Computed values

crystal; space group; functional; result
ZrBe2C2; P-3m1, no. 164; DFT (r2SCAN); "density 4.70 g/cm³; energy above competing phases 70 meV/atom; cohesive energy 6.21 eV/atom; states at Fermi level 0.06 per eV per atom"
LaPd4AuSi; P4/mmm, no. 123; DFT (r2SCAN); "density 10.54 g/cm³; energy above competing phases 145 meV/atom; cohesive energy 4.72 eV/atom; states at Fermi level 0.34 per eV per atom"
Sr3PbGa2Ta2O12; R-3, no. 148; DFT (r2SCAN); "density 7.84 g/cm³; energy above competing phases 13 meV/atom; cohesive energy 6.01 eV/atom"
Zr4C3; I4132, no. 214; DFT (r2SCAN); "density 6.33 g/cm³; energy above competing phases 1 meV/atom; cohesive energy 7.45 eV/atom; states at Fermi level 0.30 per eV per atom"